Simulation summary

Compound & Symmetry & System & Functional & Density of states within about 0.2 eV of the Fermi energy [states/eV per atom] & Strain energy [meV per atom] & Average of the two in-plane principal stresses (tension taken as positive) [GPa] \\
\hline
Sc2TaC2 & C2/c & -3% biaxial strain in the (001) plane, other dimensions held & PBEsol & 0.389 & 31.41 & -12.70 \\